With r2SCAN+rVV10, we obtain for a W atom (in F5W; bonded to 5 F, and to As of the surface) of the adsorbed product of the step WF6 → WF5* + F* on pristine InAs(110) (0.64 nm⁻² coverage) (remark: the product may have lower forms) a shortest bond length W-F of 1.83 Å, a longest bond length W-F of 1.91 Å, a bond length W-As (to the surface) of 2.49 Å and a height above the adsorbate-free surface's top heavy atom of 1.6 Å.